First-principles data

F2(H3C)Si-OSiF3 | OrbMol (a learned potential, on PBE0 structures) | Si–O bond dissociation energy 6.498 eV | ΔE for the reaction with a CF radical -0.908 eV
compound (HO)3Si–OCH3 | CCSD(T) at the basis limit | Si–O bond dissociation energy 5.488 eV | ΔE_rxn with atomic F -1.703 eV | ΔE for the reaction with a CF radical -3.343 eV
compound H3Si–OSiF3 | ωB97M-V (PySCF, def2-TZVPD) | Si–O bond dissociation energy 5.851 eV | ΔE_rxn with atomic F -0.595 eV | ΔE for the reaction with a CF radical -0.968 eV